Calculations on GaMoO3 (space group C2/c) with Boltzmann equation in r²SCAN+U (remark: without scattering by spins) yield a κ_L,max/κ_L,min at room temperature from the r²SCAN+U phonon BTE of 1.48, a κ_lat along the lowest-conductivity axis (T = 300 K, BTE, r²SCAN+U) of 11.86 W/mK, an average lattice thermal conductivity at room temperature from the Boltzmann transport equation with r2SCAN+U of 14.57 W/mK and an orientationally averaged lattice contribution to the thermal conductivity for a crystallite size of 20 nm at room temperature (DFT+U, r2SCAN functional) of 4.21 W/mK. Calculations on Pr2W3O12 (space group C2/c, no. 15) with HSE06 (remark: 4f moments left out) yield a net spin moment of 0.00 μ_B/atom. Calculations on ThCu2As2 (space group Pnma, no. 62) with r2SCAN yield a volume of 18.8 Å³ per atom. Calculations on the (20-25) 9R-barium ruthenate surface (space group R-3m, no. 166) with r2SCAN yield a surface energy σ of 0.99 J m-2. Calculations on In3AsS3 (space group R3m, no. 160) with QSGW with the vertex yield a quasiparticle band gap from QSGW including vertex corrections of 0.79 eV and a minimum vertical gap E_g,dir at the vertex-corrected QSGW level of 0.79 eV. Calculations on Hg3SbI3 (space group Pm, no. 6) with r²SCAN+rVV10 yield a net spin moment of 0.00 μ_B/atom. Measurements on GeO2 (phase not stated) find a formation enthalpy of -580 kJ/mol (298 K). With r²SCAN+rVV10, we obtain for pyrite-type germania a formation energy of -1.68 eV atom⁻¹. Calculations on AgCd7 (space group Fm-3m, no. 225) with r2SCAN yield a formation energy of 0.01 eV atom⁻¹. Calculations on the (010) Ti3SnO8 surface (space group P2, no. 3) with r2SCAN yield a surface energy σ of 1.33 J m-2. With r2SCAN, we obtain for Pd3Se4 (space group Fd-3m, no. 227) a volume of 20.9 Å³ per atom. With strained cells' stresses (r²SCAN), we obtain for Cu2ZnIn2S5 (space group Cm, no. 8) a P-wave modulus (AMSET input) of 112 GPa. With GW (G₀W₀@r²SCAN), we obtain for Zn3MoN4 (space group Pmn21) (start: r²SCAN) a calculated band gap of 3.33 eV. With r2SCAN, we obtain for Bi2O2(BO3) (space group Cmc2_1, no. 36) a formation energy of -1.58 eV atom⁻¹. Calculations on Mg2Ge3O8 (space group C2/m) with r²SCANh yield a calculated band gap of 5.21 eV. Calculations on Cu2InGaTe4 (space group I-4, no. 82) with r2SCAN yield a r2SCAN phonon thermal conductivity in the a direction at room temperature from Boltzmann transport theory of 7.91 W/mK, a phonon thermal conductivity along b at room temperature from r²SCAN Boltzmann transport calculations of 7.91 W/mK, a lattice thermal conductivity κ_L in the c direction at room temperature from the phonon BTE with the r2SCAN functional of 7.64 W/mK, a κ-weighted median phonon MFP (r2SCAN, BTE, 300 K) of 146.0 nm, a mean κ_lat at room temperature with no phonon–isotope scattering (r2SCAN phonon BTE) of 7.93 W/mK and a Γ_4ph/Γ_total of heat-carrying phonons at room temperature (r2SCAN, BTE) of 15.0 %. With r2SCAN, we obtain for Y4PtAg3 (space group Im-3m, no. 229) an electrical resistivity of a square nanowire 8 nm wide at room temperature (r2SCAN) of 31.6 uOhm cm.